DFT results

We ran r2SCAN+U on Ni2O5S (space group C2/m, No. 12) and found that its heat of formation is -1.38 eV per atom. We ran r2SCAN+rVV10 on Ga2TeSe2 (space group I4_1md, No. 109) and found that its heat of formation is -0.59 eV per atom. We ran r2SCAN+U on ZnCoFe4O8 (space group F-43m) and found that its heat of formation is -1.65 eV per atom. When Pt2SrB (space group P6_222, No. 180) is calculated with r2SCAN meta-GGA, the heat of formation is -0.78 eV per atom. We ran HSE06 hybrid DFT on hexagonal FeInO3 (space group P63/mmc) and found that its heat of formation is -1.69 eV per atom. When ScSbTe3 (space group Pnma, No. 62) is calculated with r2SCAN+D4, the heat of formation is -0.77 eV per atom. When CuSc2Si2 (space group P4/mbm, No. 127) is calculated with r2SCAN meta-GGA, the heat of formation is -0.69 eV per atom. When B1 yttrium(III) nitride is calculated with r2SCAN meta-GGA, the heat of formation is -1.96 eV per atom. Experiment gives YN (Fm-3m) a formation enthalpy of -71.5 kcal/mol (fcc, 298 K). We ran GGA-PBEsol on CoLa3 (space group Pnma, No. 62) and found that its heat of formation is -0.09 eV per atom. When PaLi3S4 (space group P2/c, No. 13) is calculated with r2SCAN meta-GGA, the heat of formation is -1.70 eV per atom. When tellurantimony (diantimony tritelluride) is calculated with r2SCAN+rVV10, the heat of formation is -0.13 eV per atom. When Sb2Te3 (R-3m) is measured, the formation enthalpy is -56.5 kJ/mol (rhombohedral, 298 K). When dilithium metasilicate (Li2SiO3) (space group Cmc2_1, No. 36) is calculated with r2SCAN meta-GGA, the heat of formation is -2.73 eV per atom. In the lab, Li2SiO3 (Cmc21) shows a formation enthalpy of -1649.5 kJ/mol (single crystal, 298.15 K). When Ca2O2Cl2 (space group C2/m, No. 12) is calculated with r2SCAN meta-GGA, the heat of formation is -2.43 eV per atom. We ran r2SCAN meta-GGA on Mn3B (space group Cmcm, No. 63) and found that its heat of formation is -0.22 eV per atom. We ran r2SCAN meta-GGA on Ru3CoEu2Ge4 (space group P-4m2, No. 115) and found that its heat of formation is -0.55 eV per atom. When PdNiGe (space group P4/nmm, No. 129) is calculated with r2SCAN meta-GGA, the heat of formation is -0.44 eV per atom. We ran r2SCAN meta-GGA on Fe3NiSi (space group R3m) and found that its heat of formation is -0.24 eV per atom. When calcium nitride fluoride (Ca2NF) (space group R-3m, No. 166) is calculated with r2SCAN meta-GGA, the heat of formation is -2.26 eV per atom. When geikielite (magnesium titanium trioxide) is calculated with r2SCAN meta-GGA, the heat of formation is -3.24 eV per atom. In the lab, it shows a formation enthalpy of -3.2581 eV/atom (298 K). We ran r2SCAN+rVV10 on Cs2SnO2 (space group P-1) and found that its heat of formation is -1.58 eV per atom. When calcium monosulfide (CaS) (space group F-43m, No. 216) is calculated with HSE06 hybrid DFT, the heat of formation is -2.04 eV per atom. In experiments on CaS (cubic, Fm-3m), the formation enthalpy is -2.5 eV/atom. We ran r2SCAN meta-GGA on Au3NaO4 (space group C2/m, No. 12) and found that its heat of formation is -0.47 eV per atom. When Th3TlC2 (space group P63/mmc) is calculated with GGA-PBEsol, the heat of formation is -0.31 eV per atom. When BeSr2O3 (space group Cmce, No. 64) is calculated with r2SCAN meta-GGA, the heat of formation is -2.97 eV per atom.